formula & symmetry & system & method & result \\
\hline
Ga$_2$ZnAgLa & I$\bar{4}$m2, #119 & - & DFT-PBEsol & elastic constant C33 127.9 GPa; elastic constant C44 51.60 GPa; Poisson's ratio (Hill average) 0.283; longitudinal speed of sound in a polycrystal 4.344 km/s; transverse speed of sound in a polycrystal 2.391 km/s; elastic Debye temperature 293.7 K \\
AsNO & Cc & on the lattice of PNO & GW (G0W0@r2SCAN) & calculated smallest direct gap 5.691 eV \\
AlNiZnHf & P6$_3$mc, #186 & - & r2SCAN+SOC & density of states within about 0.2 eV of the Fermi level 0.330 states/eV per atom \\
AlAuHf & P$\bar{6}$2m, #189 & - & DFT-r2SCAN & density 12.34 g/cm³; mean distance to the nearest neighbour 2.677 Å; lattice constant a 6.765 Å; lattice constant c 4.100 Å; shortest distance from Au to another atom 2.586 Å \\